Within r2SCAN ΔSCF on r2SCAN+rVV10 geometries, a Pt atom (in C8H13Pt; bonded to 7 C, and to Ge of the surface) of reacted Pt(MeCp)Me3 (split into C8H13Pt (on Ge) and CH3 (on Ge)) on clean Ge(100)-p(2×2) surface with asymmetric dimers (coverage 0.78 per nm²) (remark: not checked against measurements; other products may be lower; less sure for a transition metal in a compound) is found to have a core-level Pt 4f7/2 binding-energy shift (relative to Pt bonded to 8 C in gaseous Pt(MeCp)Me3) of -0.93 eV, an initial-state part of the Pt 4f7/2 shift (relative to Pt bonded to 8 C in gaseous Pt(MeCp)Me3) of 1.02 eV and a final-state (screening) part of the Pt 4f7/2 shift (relative to Pt bonded to 8 C in gaseous Pt(MeCp)Me3) of -1.95 eV.